DFT results

Formula, Space group, Method, Result, experiment
Cu2AsF, Cmcm, r2SCAN+rVV10, calculated density 6.37 g/cc; formation energy with respect to competing phases 287 meV/atom; atomization energy per atom 3.53 eV/atom; total DOS at the Fermi energy 0.28 per eV per atom, -
yttrium iridium oxide Y3IrO6, R-3, r²SCAN, calculated density 6.83 g/cc; formation energy with respect to competing phases 78 meV/atom; atomization energy per atom 6.70 eV/atom, -
SmLaSiO5, P212121, r²SCAN, calculated density 5.84 g/cc; formation energy with respect to competing phases 81 meV/atom, SmLaSiO5 (P21/c): density = 6.1 g/cm³ (solid solution)
BiV3O6, P21/c, r2SCAN+U+rVV10, calculated density 6.74 g/cc; formation energy with respect to competing phases 32 meV/atom, -
BaY2TiO6, R3, r²SCAN, calculated density 5.56 g/cc; atomization energy per atom 6.73 eV/atom, -
HfMnSn2 intermetallic, Pnnm, r²SCAN, calculated density 9.60 g/cc; formation energy with respect to competing phases 32 meV/atom; atomization energy per atom 4.22 eV/atom; total DOS at the Fermi energy 0.45 per eV per atom, -
Mo2Be2BN5, R3m, r²SCAN, calculated density 5.88 g/cc; formation energy with respect to competing phases 83 meV/atom; atomization energy per atom 5.82 eV/atom, -
copper indium gallium sulfide Cu2InGaS4, I-42m, r²SCAN, calculated density 4.61 g/cc; formation energy with respect to competing phases 3 meV/atom; atomization energy per atom 3.77 eV/atom, -
mercury antimonide HgSb2, I4122, r2SCAN+D4, calculated density 7.72 g/cc; formation energy with respect to competing phases 67 meV/atom; total DOS at the Fermi energy 0.19 per eV per atom, -
Cs3FeI4BrF, Pc, r2SCAN+U, calculated density 4.09 g/cc, -
NbSiSe3, R-3, r2SCAN+rVV10, calculated density 5.15 g/cc; formation energy with respect to competing phases 131 meV/atom; atomization energy per atom 4.59 eV/atom, -
copper gold germanide CuAuGe, Pnma, r²SCAN, calculated density 11.58 g/cc; formation energy with respect to competing phases 60 meV/atom; atomization energy per atom 3.71 eV/atom; total DOS at the Fermi energy 0.29 per eV per atom, -
lithium gadolinium chloride LiGdCl2, P63/mmc, r²SCAN, calculated density 4.85 g/cc; formation energy with respect to competing phases 137 meV/atom; atomization energy per atom 3.84 eV/atom, -
BaTi4Cu2 intermetallic, P4/mmm, r²SCAN, calculated density 4.89 g/cc; formation energy with respect to competing phases 33 meV/atom; atomization energy per atom 4.15 eV/atom; total DOS at the Fermi energy 0.54 per eV per atom, -
calcium magnesium rhodium oxide CaMgRh2O5, P21/m, r²SCAN, calculated density 6.09 g/cc; formation energy with respect to competing phases 47 meV/atom; atomization energy per atom 5.12 eV/atom, -
ZrNi3, Pmmn, r²SCAN, calculated density 8.57 g/cc; atomization energy per atom 5.31 eV/atom; total DOS at the Fermi energy 0.428 per eV per atom, ZrNi3 (P63/mmc): density = 8.3 g/cm³
tin silicide SnSi5, P4/nmm, r²SCAN, calculated density 2.59 g/cc; formation energy with respect to competing phases 306 meV/atom; atomization energy per atom 4.13 eV/atom; total DOS at the Fermi energy 0.05 per eV per atom, -
bismuth indium tungsten selenide BiInWSe5, Pca21, r2SCAN+rVV10, calculated density 7.33 g/cc; formation energy with respect to competing phases 265 meV/atom; atomization energy per atom 3.70 eV/atom; total DOS at the Fermi energy 0.20 per eV per atom, -
CrBiBPTe6, Pca21, r2SCAN+rVV10, calculated density 6.83 g/cc; formation energy with respect to competing phases 302 meV/atom; atomization energy per atom 3.10 eV/atom; total DOS at the Fermi energy 0.36 per eV per atom, -
MgSi2Se5, I-42d, r2SCAN+rVV10, calculated density 3.81 g/cc; formation energy with respect to competing phases 38 meV/atom; atomization energy per atom 3.84 eV/atom, -
In2BaGe2As2, Cmcm, r2SCAN+rVV10, calculated density 5.60 g/cc; formation energy with respect to competing phases 227 meV/atom; atomization energy per atom 3.46 eV/atom; total DOS at the Fermi energy 0.13 per eV per atom, -
zirconium niobium molybdenum nitride Zr2NbMoN4, Pmn21, r²SCAN, calculated density 7.89 g/cc; atomization energy per atom 6.79 eV/atom; total DOS at the Fermi energy 0.224 per eV per atom, -
MoVS4F, P-1, r2SCAN+rVV10, calculated density 3.87 g/cc; formation energy with respect to competing phases 105 meV/atom; atomization energy per atom 4.71 eV/atom; total DOS at the Fermi energy 0.08 per eV per atom, -
GdCu3O3, R-3c, r²SCAN, calculated density 6.53 g/cc; formation energy with respect to competing phases 118 meV/atom; atomization energy per atom 5.00 eV/atom, -
Nb2Mn3Si, P63/mmc, r²SCAN, calculated density 7.67 g/cc; formation energy with respect to competing phases 24 meV/atom; atomization energy per atom 4.85 eV/atom; total DOS at the Fermi energy 0.83 per eV per atom, -
magnesium iron indium oxide MgFeInO4, P21/m, r2SCAN+U, calculated density 5.19 g/cc, -
BaSnSb2S6, P21/m, r2SCAN+rVV10, calculated density 4.79 g/cc; formation energy with respect to competing phases 66 meV/atom; atomization energy per atom 3.78 eV/atom, -
aluminium arsenate (AlAsO4), Cmmm, SCAN, calculated density 5.15 g/cc, AlAsO4 (P3121): density = 3.25 g/cm³
manganese iron rhodium silicide Mn2FeRhSi, P21, r²SCAN, calculated density 7.33 g/cc; formation energy with respect to competing phases 79 meV/atom; atomization energy per atom 4.62 eV/atom; total DOS at the Fermi energy 0.38 per eV per atom, -
barium nickel aluminum nitride Ba2NiAlN3, P21/c, r2SCAN+rVV10, calculated density 5.27 g/cc; formation energy with respect to competing phases 42 meV/atom; atomization energy per atom 4.86 eV/atom, -
nickel scandium fluoride NiSc2F10, C2/m, r²SCAN, calculated density 3.00 g/cc; formation energy with respect to competing phases 9 meV/atom; atomization energy per atom 4.84 eV/atom, -
ZrN2O5, P-1, r2SCAN+rVV10, calculated density 2.78 g/cc; formation energy with respect to competing phases 66 meV/atom; atomization energy per atom 5.22 eV/atom, -